Simulation summary

When the band of the Hf-H stretch of HfH bonded to two Cl and two O (one mode per cell) at the reacting site after the step O-HfCl3* + H2 → O-HfHCl2* + HCl (earlier: HfCl4 binds at O-H and loses Cl as HCl) on low-cristobalite SiO2(101) (single-silanol coverage: 4.9 nm⁻²) (slab model with a cell area of 1.6 nm²) is calculated with HSE06-D3(BJ) (remark: the product may have lower forms), the avg. bond length (stretching bonds) is 1.837 Å.